Calculated properties

Hf3MnN (space group Cmcm) by LDA => density of states within about 0.4 eV of the Fermi level 0.887 states/eV per atom
Sr2Au4ZnGe3 (space group P-4m2), neutral Au vacancy (site 3 of 3), 30-atom cell by r²SCAN => density of states within about 0.4 eV of the Fermi level 0.380 states/eV per atom
Ir2Rh3Ni2 (space group P-1) by LDA => density of states within about 0.4 eV of the Fermi level 1.414 states/eV per atom
D024 TiPd3 (space group P6_3/mmc), As-on-Ti substitution (As_{Ti}) (site 2 of 2), x_As = 25% by HISS => density of states within about 0.4 eV of the Fermi level 0.318 states/eV per atom
V5Sb4 (space group I4/m), W-on-vanadium substitution (W_{V}) (12-fold site), substitution level 1/15 by LDA => density of states within about 0.4 eV of the Fermi level 0.753 states/eV per atom
V3S4 (space group P6_3/m), Bi-on-vanadium substitution (Bi_{V}), substitution level 1/12 by r²SCAN => density of states within about 0.4 eV of the Fermi level 0.470 states/eV per atom
In4Sc2Ag5Pd (space group I4mm) by r²SCAN => density of states within about 0.4 eV of the Fermi level 0.316 states/eV per atom, energy of mixing from In2ScPd3 and In2ScAg3 in the P4/mmm structure -12.00 meV/atom
ordered Sc2In0.5Ga0.5N (space group P-6m2), Se-on-N substitution (Se_{N}), substitution level 1/8 by r2SCAN+SOC => density of states within about 0.4 eV of the Fermi level 0.447 states/eV per atom
Mo3Al8 (space group C2/m), Li-on-Al substitution (Li_{Al}) (site 4 of 4), substitution level 1/24 by GGA-PBEsol => density of states within about 0.4 eV of the Fermi level 0.330 states/eV per atom
Ca4IrCu (space group C2/c) by LDA => density of states within about 0.4 eV of the Fermi level 0.539 states/eV per atom
Zr2Ir3In2 (space group R-3m), Pt-on-Ir substitution (Pt_{Ir}) (11-fold site), x_Pt = 8.33% by HSEsol => density of states within about 0.4 eV of the Fermi level 0.207 states/eV per atom
Lu5Ge3O (space group P6_3/mcm), neutral O vacancy defect (v_{O}), 36-atom supercell by r²SCAN => density of states within about 0.4 eV of the Fermi level 0.342 states/eV per atom
Mg3Au2Zn4 (space group C2/m), Cd-on-Zn substitution (Cd_{Zn}) (next to 2 Au, 6 Mg and 2 Zn), substitution level 1/16 by LDA => density of states within about 0.4 eV of the Fermi level 0.257 states/eV per atom
Mg4Pd3In (space group P4/mmm), neutral In-on-Pd antisite defect (In_{Pd}) (site 1 of 3), 32-atom supercell by HSE06 => density of states within about 0.4 eV of the Fermi level 0.269 states/eV per atom
Ga6N3P2As (space group Pm), Zn-on-Ga substitution (Zn_{Ga}) (site 4 of 6), substitution level 1/12 by r2SCAN+D3(BJ) => density of states within about 0.4 eV of the Fermi level 0.072 states/eV per atom
Ba2CuGa3Al4 (space group P-4m2), neutral Ba vacancy defect (v_{Ba}), 30-atom supercell by optB88-vdW => density of states within about 0.4 eV of the Fermi level 0.396 states/eV per atom